gas-phase reaction Cu(iPr-amd)2 + H2O → Cu(OH)(iPr-amd) + HiPr-amd, iPr-amd: N,N'-diisopropylacetamidinato by transition-state theory on ωB97M-V (remark: not checked against measurements; the saddle lies below the separated products; the reactants first form a complex; the barrier from the reactants' complex may be much higher) → log10 of the pseudo-first-order rate coefficient (s⁻¹) at 200 °C under 100 Pa of the co-reactant 5.1, log10 of the pseudo-first-order rate coefficient (s⁻¹) at 300 °C under 100 Pa of the co-reactant 4.5, log10 of the pseudo-first-order rate coefficient (s⁻¹) at 400 °C under 100 Pa of the co-reactant 4.1
gas-phase reaction Sb(NMe2)3 + NH3 → Sb(NH2)(NMe2)2 + HNMe2 by transition-state theory on CCSD(T)//PBE0-D3(BJ) (remark: not checked against measurements; the barrier from the reactants' complex may be much higher) → log10 of the pseudo-first-order rate coefficient (s⁻¹) at 200 °C under 100 Pa of the co-reactant -6.5, log10 of the pseudo-first-order rate coefficient (s⁻¹) at 300 °C under 100 Pa of the co-reactant -4.9, log10 of the pseudo-first-order rate coefficient (s⁻¹) at 400 °C under 100 Pa of the co-reactant -3.8
the gas-phase reaction GaCp3 + H2O → GaCp2(OH) + CpH by transition-state theory on PBE0-D3(BJ) (remark: not checked against measurements; the barrier from the reactants' complex may be much higher) → log10 of the pseudo-first-order rate coefficient (s⁻¹) at 200 °C under 100 Pa of the co-reactant 0.7, log10 of the pseudo-first-order rate coefficient (s⁻¹) at 300 °C under 100 Pa of the co-reactant 0.9, log10 of the pseudo-first-order rate coefficient (s⁻¹) at 400 °C under 100 Pa of the co-reactant 1.1
gas-phase reaction Zr(OMe)4 + NH3 → Zr(NH2)(OMe)3 + MeOH by transition-state theory on ωB97M(2)//PBE0-D3(BJ) (remark: not checked against measurements; the saddle lies below the separated products; the barrier from the reactants' complex may be much higher) → log10 of the pseudo-first-order rate coefficient (s⁻¹) at 200 °C under 100 Pa of the co-reactant -1.9, log10 of the pseudo-first-order rate coefficient (s⁻¹) at 300 °C under 100 Pa of the co-reactant -0.9, log10 of the pseudo-first-order rate coefficient (s⁻¹) at 400 °C under 100 Pa of the co-reactant -0.2
gas-phase reaction Ru(EtCp)(dmpd) + HF → Ru(dmpd)F + EtCpH, dmpd: 2,4-dimethylpentadienyl by transition-state theory on PBE0-D3(BJ) (remark: not checked against measurements; the saddle lies below the separated products; the barrier from the reactants' complex may be much higher) → log10 of the pseudo-first-order rate coefficient (s⁻¹) at 200 °C under 100 Pa of the co-reactant -12.7, log10 of the pseudo-first-order rate coefficient (s⁻¹) at 300 °C under 100 Pa of the co-reactant -9.4, log10 of the pseudo-first-order rate coefficient (s⁻¹) at 400 °C under 100 Pa of the co-reactant -7.6
gas-phase reaction Mn(iPr-amd)2 + NH3 → Mn(NH2)(iPr-amd) + HiPr-amd, iPr-amd: N,N'-diisopropylacetamidinato by transition-state theory on ωB97M-V//PBE0-D3(BJ) (remark: not checked against measurements; the saddle lies below the separated products; the reactants first form a complex; the barrier from the reactants' complex may be much higher) → log10 of the pseudo-first-order rate coefficient (s⁻¹) at 200 °C under 100 Pa of the co-reactant -0.6, log10 of the pseudo-first-order rate coefficient (s⁻¹) at 300 °C under 100 Pa of the co-reactant 1.3, log10 of the pseudo-first-order rate coefficient (s⁻¹) at 400 °C under 100 Pa of the co-reactant 2.1
gas-phase reaction Si2H6 + H2O → SiH3(OH) + SiH4 by transition-state theory on PBE0-D3(BJ) (remark: not checked against measurements; the barrier from the reactants' complex may be much higher) → log10 of the pseudo-first-order rate coefficient (s⁻¹) at 200 °C under 100 Pa of the co-reactant -13.6, log10 of the pseudo-first-order rate coefficient (s⁻¹) at 300 °C under 100 Pa of the co-reactant -10.6, log10 of the pseudo-first-order rate coefficient (s⁻¹) at 400 °C under 100 Pa of the co-reactant -8.5
gas-phase reaction Nb(NMe2)5 + H2O → Nb(NMe2)4(OH) + HNMe2 by transition-state theory on ωB97M(2)//PBE0-D3(BJ) (remark: not checked against measurements; the reactants first form a complex; the barrier from the reactants' complex may be much higher) → log10 of the pseudo-first-order rate coefficient (s⁻¹) at 200 °C under 100 Pa of the co-reactant 2.9, log10 of the pseudo-first-order rate coefficient (s⁻¹) at 300 °C under 100 Pa of the co-reactant 2.7, log10 of the pseudo-first-order rate coefficient (s⁻¹) at 400 °C under 100 Pa of the co-reactant 2.6
gas-phase reaction GaF3 + H2O → GaF2(OH) + HF by transition-state theory on r2SCAN-D4//PBE0-D3(BJ) (remark: not checked against measurements; the saddle lies below the separated products; the reactants first form a complex; the barrier from the reactants' complex may be much higher) → log10 of the pseudo-first-order rate coefficient (s⁻¹) at 200 °C under 100 Pa of the co-reactant 5.6, log10 of the pseudo-first-order rate coefficient (s⁻¹) at 300 °C under 100 Pa of the co-reactant 5.9, log10 of the pseudo-first-order rate coefficient (s⁻¹) at 400 °C under 100 Pa of the co-reactant 6.1
gas-phase reaction InCp + HF → InF + CpH by transition-state theory on ωB97M-V//PBE0-D3(BJ) (remark: not checked against measurements; the barrier from the reactants' complex may be much higher) → log10 of the pseudo-first-order rate coefficient (s⁻¹) at 200 °C under 100 Pa of the co-reactant 0.7, log10 of the pseudo-first-order rate coefficient (s⁻¹) at 300 °C under 100 Pa of the co-reactant 1.2, log10 of the pseudo-first-order rate coefficient (s⁻¹) at 400 °C under 100 Pa of the co-reactant 1.5
gas-phase reaction Nb(NEt2)5 + H2O → Nb(NEt2)4(OH) + HNEt2 by transition-state theory on r2SCAN-D4//PBE0-D3(BJ) (remark: not checked against measurements; the barrier from the reactants' complex may be much higher) → log10 of the pseudo-first-order rate coefficient (s⁻¹) at 200 °C under 100 Pa of the co-reactant 1.6, log10 of the pseudo-first-order rate coefficient (s⁻¹) at 300 °C under 100 Pa of the co-reactant 1.7, log10 of the pseudo-first-order rate coefficient (s⁻¹) at 400 °C under 100 Pa of the co-reactant 1.7
the gas-phase reaction TiBr4 + NH3 → TiBr3(NH2) + HBr by transition-state theory on PBE0-D3(BJ) (remark: not checked against measurements; the barrier from the reactants' complex may be much higher) → log10 of the pseudo-first-order rate coefficient (s⁻¹) at 200 °C under 100 Pa of the co-reactant -4.3, log10 of the pseudo-first-order rate coefficient (s⁻¹) at 300 °C under 100 Pa of the co-reactant -3.0, log10 of the pseudo-first-order rate coefficient (s⁻¹) at 400 °C under 100 Pa of the co-reactant -2.0
gas-phase reaction AsF3 + NH3 → AsF2(NH2) + HF by transition-state theory on ωB97M(2)//PBE0-D3(BJ) (remark: not checked against measurements; the barrier from the reactants' complex may be much higher) → log10 of the pseudo-first-order rate coefficient (s⁻¹) at 200 °C under 100 Pa of the co-reactant -4.1, log10 of the pseudo-first-order rate coefficient (s⁻¹) at 300 °C under 100 Pa of the co-reactant -2.9, log10 of the pseudo-first-order rate coefficient (s⁻¹) at 400 °C under 100 Pa of the co-reactant -2.0
the gas-phase reaction NbCl5 + SiH4 → NbHCl4 + SiH3Cl by transition-state theory on ωB97M(2)//PBE0-D3(BJ) (remark: not checked against measurements) → log10 of the pseudo-first-order rate coefficient (s⁻¹) at 200 °C under 100 Pa of the co-reactant -5.4, log10 of the pseudo-first-order rate coefficient (s⁻¹) at 300 °C under 100 Pa of the co-reactant -3.9, log10 of the pseudo-first-order rate coefficient (s⁻¹) at 400 °C under 100 Pa of the co-reactant -2.8
gas-phase reaction AlH3(NEtMe2) + NH3 → AlH2(NH2)(NEtMe2) + H2 by transition-state theory on CCSD(T)//PBE0-D3(BJ) (remark: not checked against measurements; the barrier from the reactants' complex may be much higher) → log10 of the pseudo-first-order rate coefficient (s⁻¹) at 200 °C under 100 Pa of the co-reactant -6.6, log10 of the pseudo-first-order rate coefficient (s⁻¹) at 300 °C under 100 Pa of the co-reactant -5.0, log10 of the pseudo-first-order rate coefficient (s⁻¹) at 400 °C under 100 Pa of the co-reactant -3.9
the gas-phase reaction Sc(dmap)3 + H2O → Sc(OH)(dmap)2 + Hdmap, dmap: 1-dimethylamino-2-propoxo by transition-state theory on PBE0-D3(BJ) (remark: not checked against measurements; the saddle lies below the separated products; the reactants first form a complex; the barrier from the reactants' complex may be much higher) → log10 of the pseudo-first-order rate coefficient (s⁻¹) at 200 °C under 100 Pa of the co-reactant 3.2, log10 of the pseudo-first-order rate coefficient (s⁻¹) at 300 °C under 100 Pa of the co-reactant 2.9, log10 of the pseudo-first-order rate coefficient (s⁻¹) at 400 °C under 100 Pa of the co-reactant 2.7
gas-phase reaction W(NEt2)6 + H2O → W(NEt2)5(OH) + HNEt2 by transition-state theory on PBE0-D3(BJ) (remark: not checked against measurements; the barrier from the reactants' complex may be much higher) → log10 of the pseudo-first-order rate coefficient (s⁻¹) at 200 °C under 100 Pa of the co-reactant -24.4, log10 of the pseudo-first-order rate coefficient (s⁻¹) at 300 °C under 100 Pa of the co-reactant -19.8, log10 of the pseudo-first-order rate coefficient (s⁻¹) at 400 °C under 100 Pa of the co-reactant -16.6
gas-phase reaction Ti(NMe2)4 + H2S → Ti(NMe2)3(SH) + HNMe2 by transition-state theory on PBE0-D3(BJ) (remark: not checked against measurements; the barrier from the reactants' complex may be much higher) → log10 of the pseudo-first-order rate coefficient (s⁻¹) at 200 °C under 100 Pa of the co-reactant 3.2, log10 of the pseudo-first-order rate coefficient (s⁻¹) at 300 °C under 100 Pa of the co-reactant 3.1, log10 of the pseudo-first-order rate coefficient (s⁻¹) at 400 °C under 100 Pa of the co-reactant 3.0
gas-phase reaction As(OMe)3 + NH3 → As(NH2)(OMe)2 + MeOH by transition-state theory on ωB97M(2)//PBE0-D3(BJ) (remark: not checked against measurements; the barrier from the reactants' complex may be much higher) → log10 of the pseudo-first-order rate coefficient (s⁻¹) at 200 °C under 100 Pa of the co-reactant -13.3, log10 of the pseudo-first-order rate coefficient (s⁻¹) at 300 °C under 100 Pa of the co-reactant -10.6, log10 of the pseudo-first-order rate coefficient (s⁻¹) at 400 °C under 100 Pa of the co-reactant -8.7
gas-phase reaction Rh(hfac)(CO)2 + H2 → RhH(CO)2 + Hhfac, hfac: hexafluoroacetylacetonato by transition-state theory on PBE0-D3(BJ) (remark: not checked against measurements; the saddle lies below the separated products; oxidative addition wasn't searched) → log10 of the pseudo-first-order rate coefficient (s⁻¹) at 200 °C under 100 Pa of the co-reactant -5.6, log10 of the pseudo-first-order rate coefficient (s⁻¹) at 300 °C under 100 Pa of the co-reactant -3.8, log10 of the pseudo-first-order rate coefficient (s⁻¹) at 400 °C under 100 Pa of the co-reactant -2.6
the gas-phase reaction BH3 + HF → BH2F + H2 by transition-state theory on r2SCAN-D4//PBE0-D3(BJ) (remark: not checked against measurements; the barrier from the reactants' complex may be much higher) → log10 of the pseudo-first-order rate coefficient (s⁻¹) at 200 °C under 100 Pa of the co-reactant 2.0, log10 of the pseudo-first-order rate coefficient (s⁻¹) at 300 °C under 100 Pa of the co-reactant 2.3, log10 of the pseudo-first-order rate coefficient (s⁻¹) at 400 °C under 100 Pa of the co-reactant 2.5
gas-phase reaction PH2(tBu) + NH3 → PH2(NH2) + isobutane by transition-state theory on CCSD(T)//PBE0-D3(BJ) (remark: not checked against measurements; the barrier from the reactants' complex may be much higher) → log10 of the pseudo-first-order rate coefficient (s⁻¹) at 200 °C under 100 Pa of the co-reactant -29.7, log10 of the pseudo-first-order rate coefficient (s⁻¹) at 300 °C under 100 Pa of the co-reactant -24.1, log10 of the pseudo-first-order rate coefficient (s⁻¹) at 400 °C under 100 Pa of the co-reactant -20.1
gas-phase reaction In(OiPr)3 + NH3 → In(NH2)(OiPr)2 + iPrOH by transition-state theory on PBE0-D3(BJ) (remark: not checked against measurements; the saddle lies below the separated products; the reactants first form a complex; the barrier from the reactants' complex may be much higher) → log10 of the pseudo-first-order rate coefficient (s⁻¹) at 200 °C under 100 Pa of the co-reactant 6.9, log10 of the pseudo-first-order rate coefficient (s⁻¹) at 300 °C under 100 Pa of the co-reactant 6.1, log10 of the pseudo-first-order rate coefficient (s⁻¹) at 400 °C under 100 Pa of the co-reactant 5.6
gas-phase reaction Ge(dmamp)2 + NH3 → Ge(NH2)(dmamp) + Hdmamp, dmamp: 1-dimethylamino-2-methyl-2-propoxo by transition-state theory on ωB97M(2)//PBE0-D3(BJ) (remark: not checked against measurements; the barrier from the reactants' complex may be much higher) → log10 of the pseudo-first-order rate coefficient (s⁻¹) at 200 °C under 100 Pa of the co-reactant -8.2, log10 of the pseudo-first-order rate coefficient (s⁻¹) at 300 °C under 100 Pa of the co-reactant -6.4, log10 of the pseudo-first-order rate coefficient (s⁻¹) at 400 °C under 100 Pa of the co-reactant -5.1
gas-phase reaction VH4 + NH3 → VH3(NH2) + H2 by transition-state theory on ωB97M(2)//PBE0-D3(BJ) (remark: not checked against measurements; the reactants first form a complex; the barrier from the reactants' complex may be much higher; at the collision or kT/h limit) → log10 of the pseudo-first-order rate coefficient (s⁻¹) at 300 °C under 100 Pa of the co-reactant 7.0, log10 of the pseudo-first-order rate coefficient (s⁻¹) at 400 °C under 100 Pa of the co-reactant 6.9
gas-phase reaction Ga(iPr-amd) + H2O → Ga(OH) + HiPr-amd, iPr-amd: N,N'-diisopropylacetamidinato by transition-state theory on PBE0-D3(BJ) (remark: not checked against measurements; the saddle lies below the separated products; the reactants first form a complex; the barrier from the reactants' complex may be much higher) → log10 of the pseudo-first-order rate coefficient (s⁻¹) at 200 °C under 100 Pa of the co-reactant 3.3, log10 of the pseudo-first-order rate coefficient (s⁻¹) at 300 °C under 100 Pa of the co-reactant 3.0, log10 of the pseudo-first-order rate coefficient (s⁻¹) at 400 °C under 100 Pa of the co-reactant 2.8
gas-phase reaction ZnEt2 + H2O → ZnEt(OH) + C2H6 by transition-state theory on ωB97M(2)//PBE0-D3(BJ) (remark: not checked against measurements; the barrier from the reactants' complex may be much higher) → log10 of the pseudo-first-order rate coefficient (s⁻¹) at 200 °C under 100 Pa of the co-reactant -6.2, log10 of the pseudo-first-order rate coefficient (s⁻¹) at 300 °C under 100 Pa of the co-reactant -4.6, log10 of the pseudo-first-order rate coefficient (s⁻¹) at 400 °C under 100 Pa of the co-reactant -3.5
gas-phase reaction Mo(Me-amd)3 + H2 → MoH(Me-amd)2 + HMe-amd, Me-amd: N,N'-dimethylacetamidinato by transition-state theory on r2SCAN-D4//PBE0-D3(BJ) (remark: not checked against measurements; oxidative addition wasn't searched) → log10 of the pseudo-first-order rate coefficient (s⁻¹) at 200 °C under 100 Pa of the co-reactant -13.0, log10 of the pseudo-first-order rate coefficient (s⁻¹) at 300 °C under 100 Pa of the co-reactant -10.2, log10 of the pseudo-first-order rate coefficient (s⁻¹) at 400 °C under 100 Pa of the co-reactant -8.2
the gas-phase reaction AlHMe2 + NH3 → AlHMe(NH2) + CH4 by transition-state theory on PBE0-D3(BJ) (remark: not checked against measurements; the barrier from the reactants' complex may be much higher) → log10 of the pseudo-first-order rate coefficient (s⁻¹) at 200 °C under 100 Pa of the co-reactant 1.8, log10 of the pseudo-first-order rate coefficient (s⁻¹) at 300 °C under 100 Pa of the co-reactant 1.9, log10 of the pseudo-first-order rate coefficient (s⁻¹) at 400 °C under 100 Pa of the co-reactant 2.1
gas-phase reaction Si3H8 + NH3 → SiH2(SiH3)(NH2) + SiH4 by transition-state theory on ωB97M-V//PBE0-D3(BJ) (remark: not checked against measurements; the barrier from the reactants' complex may be much higher) → log10 of the pseudo-first-order rate coefficient (s⁻¹) at 200 °C under 100 Pa of the co-reactant -13.9, log10 of the pseudo-first-order rate coefficient (s⁻¹) at 300 °C under 100 Pa of the co-reactant -11.0, log10 of the pseudo-first-order rate coefficient (s⁻¹) at 400 °C under 100 Pa of the co-reactant -8.9
gas-phase reaction W(NtBu)2(NMe2)2 + H2 → W(NtBu)2H(NMe2) + HNMe2 by transition-state theory on PBE0-D3(BJ) (remark: not checked against measurements) → log10 of the pseudo-first-order rate coefficient (s⁻¹) at 200 °C under 100 Pa of the co-reactant -9.6, log10 of the pseudo-first-order rate coefficient (s⁻¹) at 300 °C under 100 Pa of the co-reactant -7.3, log10 of the pseudo-first-order rate coefficient (s⁻¹) at 400 °C under 100 Pa of the co-reactant -5.7
gas-phase reaction TeF2 + H2O → TeF(OH) + HF by transition-state theory on r2SCAN-D4//PBE0-D3(BJ) (remark: not checked against measurements; the saddle lies below the separated products; the barrier from the reactants' complex may be much higher) → log10 of the pseudo-first-order rate coefficient (s⁻¹) at 200 °C under 100 Pa of the co-reactant 1.8, log10 of the pseudo-first-order rate coefficient (s⁻¹) at 300 °C under 100 Pa of the co-reactant 1.9, log10 of the pseudo-first-order rate coefficient (s⁻¹) at 400 °C under 100 Pa of the co-reactant 2.0